Calculated properties

According to r2SCAN, K3Cr2NpS6 (space group #12) has a nearest-neighbour Cr–S distance of 2.51 angstrom, a nearest-neighbour Np–S distance of 2.75 angstrom and a nearest-neighbour K–S distance of 3.03 angstrom.
According to r2SCAN+rVV10, Sr6As2PTe (space group P21/c) has a nearest-neighbour Sr–P distance of 2.91 angstrom, a nearest-neighbour Sr–As distance of 3.14 angstrom and a nearest-neighbour Sr–Te distance of 3.17 angstrom.
At the r2SCAN+U+rVV10 level, K2Ni(CO3)2·4H2O (space group #14) shows a nearest-neighbour H–O distance of 0.98 angstrom, a nearest-neighbour C–O distance of 1.28 angstrom, a nearest-neighbour Ni–O distance of 2.05 angstrom and a nearest-neighbour K–O distance of 2.67 angstrom.
At the r2SCAN+rVV10 level, Na2Cu(C5O5)2·6H2O (space group #2) shows a nearest-neighbour H–O distance of 0.96 angstrom, a nearest-neighbour C–O distance of 1.24 angstrom, a nearest-neighbour Cu–O distance of 1.93 angstrom and a nearest-neighbour Na–O distance of 2.33 angstrom.
According to r2SCAN, Pd4Ag3Sb (space group I4/mmm) has a nearest-neighbour Pd–Ag distance of 2.76 angstrom and a nearest-neighbour Pd–Sb distance of 2.76 angstrom.
At the r2SCAN+rVV10 level, alpha-Pb3O2(SO4) shows a nearest-neighbour S–O distance of 1.47 angstrom and a nearest-neighbour Pb–O distance of 2.19 angstrom.
At the r2SCAN level, Nb5B2S2 (space group #64) shows a closest B–B contact distance of 1.91 angstrom, a nearest-neighbour Nb–B distance of 2.40 angstrom and a nearest-neighbour Nb–S distance of 2.55 angstrom.
At the r2SCAN+U level, Rb5PuO6 (space group C2/m) shows a nearest-neighbour Pu–O distance of 2.02 angstrom and a nearest-neighbour Rb–O distance of 2.77 angstrom.
At the r2SCAN level, AgPtF4 (space group #140) shows a nearest-neighbour Pt–F distance of 1.96 angstrom and a nearest-neighbour Ag–F distance of 2.49 angstrom.
According to r2SCAN+rVV10, C14H9Cl3N2 (space group #2) has a nearest-neighbour C–H distance of 1.08 angstrom, a nearest-neighbour C–N distance of 1.31 angstrom, a closest C–C contact distance of 1.38 angstrom and a nearest-neighbour C–Cl distance of 1.71 angstrom.
At the r2SCAN level, Sc4Rh3Ge (space group #47) shows a nearest-neighbour Sc–Rh distance of 2.76 angstrom and a nearest-neighbour Sc–Ge distance of 2.80 angstrom.
According to r2SCAN, EuZn11 (space group I41/amd) has a closest Zn–Zn contact distance of 2.56 angstrom and a nearest-neighbour Eu–Zn distance of 3.26 angstrom.
At the r2SCAN level, Ba2IrPdGe (space group #129) shows a nearest-neighbour Ir–Ge distance of 2.50 angstrom and a nearest-neighbour Ba–Pd distance of 3.08 angstrom.
According to r2SCAN, Mg7Ir2Au2 (space group #2) has a closest Ir–Ir contact distance of 2.50 angstrom, a nearest-neighbour Mg–Ir distance of 2.60 angstrom and a nearest-neighbour Mg–Au distance of 2.71 angstrom.
At the r2SCAN+rVV10 level, C8H8N2OS (space group #2) shows a nearest-neighbour H–N distance of 1.02 angstrom, a nearest-neighbour C–H distance of 1.08 angstrom, a nearest-neighbour C–N distance of 1.36 angstrom, a nearest-neighbour C–O distance of 1.37 angstrom, a closest C–C contact distance of 1.38 angstrom and a nearest-neighbour C–S distance of 1.68 angstrom.
According to r2SCAN, Cu2ZnIrO6 (space group #146) has a nearest-neighbour Ir–O distance of 1.95 angstrom, a nearest-neighbour Cu–O distance of 1.97 angstrom and a nearest-neighbour Zn–O distance of 1.98 angstrom.
According to r2SCAN, NiPt7Cu4 (space group P-3m1) has a nearest-neighbour Ni–Pt distance of 2.60 angstrom and a nearest-neighbour Pt–Cu distance of 2.62 angstrom.
At the r2SCAN+rVV10 level, Na3Sc2PaTe6 (space group #12) shows a nearest-neighbour Sc–Te distance of 2.97 angstrom, a nearest-neighbour Pa–Te distance of 3.09 angstrom and a nearest-neighbour Na–Te distance of 3.11 angstrom.
At the r2SCAN level, CuSnP2 (space group I-42d) shows a nearest-neighbour Cu–P distance of 2.26 angstrom and a nearest-neighbour Sn–P distance of 2.54 angstrom.
According to r2SCAN, Sr2AuSi (space group #11) has a nearest-neighbour Au–Si distance of 2.58 angstrom and a nearest-neighbour Sr–Au distance of 3.16 angstrom.
At the r2SCAN level, CdMnCrS4 (space group #74) shows a nearest-neighbour Cr–S distance of 2.42 angstrom, a nearest-neighbour Mn–S distance of 2.44 angstrom and a nearest-neighbour Cd–S distance of 2.50 angstrom.
According to r2SCAN, Ru2GaGe (space group #225) has a nearest-neighbour Ru–Ga distance of 2.60 angstrom and a nearest-neighbour Ru–Ge distance of 2.60 angstrom.
At the r2SCAN level, ZnBeSe2 (space group #31) shows a nearest-neighbour Be–Se distance of 2.22 angstrom and a nearest-neighbour Zn–Se distance of 2.42 angstrom.
According to r2SCAN, BaPd4Ag8 (space group #139) has a nearest-neighbour Pd–Ag distance of 2.73 angstrom, a closest Ag–Ag contact distance of 2.80 angstrom and a nearest-neighbour Ba–Ag distance of 3.31 angstrom.
According to r2SCAN, Sc6Ag5 (space group #71) has a nearest-neighbour Sc–Ag distance of 2.88 angstrom.
According to r2SCAN, V6AuGa (space group #12) has a closest V–V contact distance of 2.47 angstrom and a nearest-neighbour Au–Ga distance of 2.54 angstrom.
At the r2SCAN level, BaAgPb2F8 (space group P-1) shows a nearest-neighbour Ag–F distance of 2.09 angstrom, a nearest-neighbour Pb–F distance of 2.38 angstrom and a nearest-neighbour Ba–F distance of 2.60 angstrom.
According to r2SCAN, GdCu4In (space group #216) has a closest Cu–Cu contact distance of 2.54 angstrom, a nearest-neighbour Cu–In distance of 2.99 angstrom and a nearest-neighbour Gd–Cu distance of 2.99 angstrom.
At the r2SCAN+rVV10 level, Cs5BiO (space group #71) shows a nearest-neighbour Cs–O distance of 2.72 angstrom and a nearest-neighbour Cs–Bi distance of 4.05 angstrom.
According to r2SCAN+rVV10, TaTe2 (space group #160) has a nearest-neighbour Ta–Te distance of 2.80 angstrom.
According to r2SCAN, TiCu2 (space group #63) has a closest Cu–Cu contact distance of 2.57 angstrom and a nearest-neighbour Ti–Cu distance of 2.58 angstrom.
According to r2SCAN, Y6MgZn5 (space group Immm) has a nearest-neighbour Y–Zn distance of 3.04 angstrom and a nearest-neighbour Y–Mg distance of 3.17 angstrom.